Calculated properties

InAl2P2As (I-4m2), on the lattice of InAl2P2Sb; HSE06; calculated min. direct gap: 1.998 eV